{"formula": "YAs in contact with AlN(0001)", "xc": "r²SCAN", "energy per unit interface area [J m-2]": 1.67}
{"formula": "Y3Si5 on Si(001), with segregated N", "xc": "r²SCAN", "energy per unit interface area [J m-2]": 0.59}
{"formula": "TiIr3 in contact with Si(111)", "xc": "r²SCAN", "energy per unit interface area [J m-2]": 0.14}
{"formula": "WSi2 on AlGaN2(10-10)", "xc": "r²SCAN", "energy per unit interface area [J m-2]": 2.26}